Calculated properties

pseudomorphic Pb film on Zr(0001) / r²SCAN+rVV10 (remark: this method missed its lab check on wetting; the slab's magnetism may be an artefact) / per-atom energy of deposited monolayer 1 relative to the unstrained bulk metal (negative if the film wets the substrate) -0.87 eV / energy cost per atom of growing monolayer 2 from strain-free bulk metal 0.13 eV / energy cost per atom of growing monolayer 3 from strain-free bulk metal 0.06 eV / surface energy change Δγ at 1 ML, with the film metal referenced to its bulk -1.53 J m-2 / E_b per atom at 1 ML vs. free atoms (positive = bound) 3.97 eV / burial energy per atom of the first monolayer, below the substrate's top layer 0.60 eV
pseudomorphic Mg film on Ti(0001) / RPBE (remark: the same calculation in r2SCAN+rVV10 missed its lab check on wetting; the slab's magnetism may be an artefact) / per-atom energy of deposited monolayer 1 relative to the unstrained bulk metal (negative if the film wets the substrate) -0.30 eV / energy cost per atom of growing monolayer 2 from strain-free bulk metal -0.02 eV / energy cost per atom of growing monolayer 3 from strain-free bulk metal 0.06 eV / surface energy change Δγ at 1 ML, with the film metal referenced to its bulk -0.64 J m-2 / E_b per atom at 1 ML vs. free atoms (positive = bound) 1.64 eV / burial energy per atom of the first monolayer, below the substrate's top layer 0.72 eV
pseudomorphic Zn film on W(110) / PBEsol (remark: the same calculation in r2SCAN+rVV10 missed its lab check on wetting) / per-atom energy of deposited monolayer 1 relative to the unstrained bulk metal (negative if the film wets the substrate) -0.76 eV / energy cost per atom of growing monolayer 2 from strain-free bulk metal -0.01 eV / energy cost per atom of growing monolayer 3 from strain-free bulk metal 0.06 eV / surface energy change Δγ at 1 ML, with the film metal referenced to its bulk -1.72 J m-2 / E_b per atom at 1 ML vs. free atoms (positive = bound) 2.34 eV / burial energy per atom of the first monolayer, below the substrate's top layer 1.60 eV
pseudomorphic Ag film on Pd(111) / r²SCAN+rVV10 (remark: this method missed its lab check on wetting; the slab's magnetism may be an artefact) / per-atom energy of deposited monolayer 1 relative to the unstrained bulk metal (negative if the film wets the substrate) -0.28 eV / surface energy change Δγ at 1 ML, with the film metal referenced to its bulk -0.70 J m-2 / E_b per atom at 1 ML vs. free atoms (positive = bound) 3.46 eV / burial energy per atom of the first monolayer, below the substrate's top layer 0.12 eV
pseudomorphic Ru film on Pd(111) / RPBE (remark: the same calculation in r2SCAN+rVV10 missed its lab check on wetting; the slab's magnetism may be an artefact) / per-atom energy of deposited monolayer 1 relative to the unstrained bulk metal (negative if the film wets the substrate) 0.97 eV / surface energy change Δγ at 1 ML, with the film metal referenced to its bulk 2.26 J m-2 / E_b per atom at 1 ML vs. free atoms (positive = bound) 5.01 eV / burial energy per atom of the first monolayer, below the substrate's top layer -0.59 eV
pseudomorphic Re film on Pd(110) / PBEsol (remark: the same calculation in r2SCAN+rVV10 missed its lab check on wetting) / per-atom energy of deposited monolayer 1 relative to the unstrained bulk metal (negative if the film wets the substrate) 1.47 eV / energy cost per atom of growing monolayer 2 from strain-free bulk metal -0.32 eV / energy cost per atom of growing monolayer 3 from strain-free bulk metal -0.13 eV / surface energy change Δγ at 1 ML, with the film metal referenced to its bulk 2.21 J m-2 / E_b per atom at 1 ML vs. free atoms (positive = bound) 7.32 eV / burial energy per atom of the first monolayer, below the substrate's top layer -1.14 eV
pseudomorphic Au film on Mo(110) / rev-vdW-DF2 (remark: the same calculation in r2SCAN+rVV10 missed its lab check on wetting) / per-atom energy of deposited monolayer 1 relative to the unstrained bulk metal (negative if the film wets the substrate) -0.61 eV / energy cost per atom of growing monolayer 2 from strain-free bulk metal -0.02 eV / energy cost per atom of growing monolayer 3 from strain-free bulk metal 0.07 eV / surface energy change Δγ at 1 ML, with the film metal referenced to its bulk -1.40 J m-2 / E_b per atom at 1 ML vs. free atoms (positive = bound) 3.98 eV / burial energy per atom of the first monolayer, below the substrate's top layer 1.37 eV
pseudomorphic Ni film on Pt(110) / PBEsol (remark: the same calculation in r2SCAN+rVV10 missed its lab check on wetting) / per-atom energy of deposited monolayer 1 relative to the unstrained bulk metal (negative if the film wets the substrate) -0.13 eV / energy cost per atom of growing monolayer 2 from strain-free bulk metal 0.66 eV / surface energy change Δγ at 1 ML, with the film metal referenced to its bulk -0.20 J m-2 / E_b per atom at 1 ML vs. free atoms (positive = bound) 5.59 eV / burial energy per atom of the first monolayer, below the substrate's top layer 0.25 eV